Simulation summary

* AgZn2GaTe4 [I-42m]: WC (remark: doubtful: it includes the strain energy of another functional's geometry) formation energy -0.3 eV/atom
* ordered In0.5Ga0.5P0.5Sb0.5 [P-4m2]: WC formation energy -0.1 eV/atom
* Bi2ScS4Cl [C2/m], at 1.5 GPa: DFT (PBEsol) hole effective mass (harmonic mean over directions) 0.614 m_e
* Ta3Ti4 [I4/mmm]: MACE-MPA-0 (machine-learned potential) (remark: doubtful: it relaxed to a cell whose proportions differ from the given one's by over 8%; without LO-TO splitting) highest phonon wavenumber at q = 0 (without LO–TO splitting) 168 cm⁻¹